Calculated properties

Task: estimate the r2SCAN+rVV10 result for InGd3O6 (space group Ia-3, cubic).
Answer: Wulff-averaged surface energy 1.09 J/m², Wulff area fraction of the main facet family 100 %, flatness of the equilibrium crystal shape 1, degree of elongation of the equilibrium particle shape 1 and energy of formation of a 5 nm nanocrystal -3.120 eV/atom

Q: What does r²SCAN give for L21 SnTiRu2?
A: The crystal density is 10.01 g/cm³, the ΔE vs. competing phases is -135 meV per atom and the E_coh is 5.76 eV/atom.

Task: estimate the r²SCAN result for the (331) surface of Nb4Ni2C (space group Fd-3m) (no spin).
Answer: surface energy σ 2.9 J/m²

Task: estimate the r2SCAN+rVV10 result for a neutral selenium-site vacancy (V_{Se}) in HfAsSe (space group Immm, orthorhombic) (Se-rich growth conditions).
Answer: ΔEf 3.2 eV

Task: estimate the r²SCAN result for a (100) slab of Nb14S5 (space group Pnma, orthorhombic) (remark: on (100), next to Nb).
Answer: H2O dissociation barrier relative to the adsorbed molecule at the r2SCAN level 0.19 eV, r2SCAN final-state (FS) energy of H2O split into neighbouring adsorbates -3.38 eV and DFT-r2SCAN transition-state energy for bond cleavage in H2O -0.696 eV

Task: estimate the the study of adsorption in HSE06+D4 (starting from r2SCAN's structures) result for a (001) slab of V3KO7 (space group C2/m, monoclinic).
Answer: ΔE_ads(OH) at the HSE06-D4 level 2.00 eV

Q: What does r²SCAN give for ZnMgS2 (space group P-4m2, tetragonal)?
A: The crystal density is 3.03 g/cm³, the ΔE vs. competing phases is 31 meV per atom and the E_coh is 3.57 eV/atom.

Q: What does RPBE give for a (001) slab of Ir5Mn (space group P2/m, monoclinic)?
A: The H adsorption energy (RPBE) is -0.23 eV, the RPBE Ead(CO) is -1.653 eV and the relative adsorption energy Ead(H) − Ead(CO) at the RPBE level is 1.42 eV.

Q: What does r²SCAN give for Y2CTe (space group P63/mmc, hexagonal)?
A: The shear modulus G is 62 GPa and the elastic modulus is 151 GPa.

Q: What does r²SCAN give for FeTa4Ge (space group P4/mcc, tetragonal)?
A: The bulk modulus is 213 GPa.

Q: What does r2SCAN+rVV10 give for InAsSe (space group Pnma, orthorhombic)?
A: The E_f is -0.4 eV/atom.

Q: What does r²SCAN give for a (105) slab of Pt3Sc4Li (space group I4/mmm, tetragonal)?
A: The work function φ is 3.0 eV.

Task: estimate the r²SCAN result for a (100) slab of AgCu4Sm (space group F-43m, cubic).
Answer: surface energy σ 1.5 J/m²

Q: What does r²SCAN give for Mg6Cu16Si7-type Ni16Nb6Ge7?
A: The net magnetization is 0.0 μB/atom.

Q: What does r²SCAN give for Ga2Mn (space group P-1, triclinic)?
A: The crystal density is 7.12 g/cm³, the ΔE vs. competing phases is 84 meV per atom, the E_coh is 3.07 eV/atom and the total DOS at the Fermi energy is 0.46 per eV per atom.

Task: estimate the r2SCAN+U, with Tm³⁺ and U = 5 eV result for W2CuTmO8 (space group P2/c, monoclinic) (U: 5, valence: 3).
Answer: highest filled 4f level in r2SCAN+U -5.1 eV and r2SCAN+U energy of the lowest unoccupied 4f state 1.4 eV